formula & space group & system & method & remark & mean electron mass [m_e] \\
\hline
rhombohedral PbBi$_2$Po$_4$ & R-3m, #166 & two-dimensional crystal, 1 layer thick & HISS & - & 0.07 \\
Pb4SeTeS2 & Cmmm, orthorhombic & - & DFT-r2SCAN & doubtful & 0.18 \\
triclinic Cs$_4$IrS$_3$O & P1, #1 & - & DFT-r2SCAN & not the ground state; doubtful & 3.75 \\
InSnBr3 & R-3 & - & DFT-PBEsol & doubtful & 0.67 \\
monoclinic CdSiPAs & Cc, #9 & - & DFT-HSE06 & - & 0.34 \\
monoclinic PtI$_3$ & C2/c, #15 & - & DFT-PBEsol & doubtful: the gap is so narrow that the bands may be inverted & 0.31 \\
orthorhombic K$_2$HfH$_2$F$_4$ & Amm2, #38 & - & optB86b-vdW & - & 0.99 \\
monoclinic Mn$_2$Hf$_2$ZrS$_8$ & C2, #5 & - & DFT-r2SCAN & - & 0.69 \\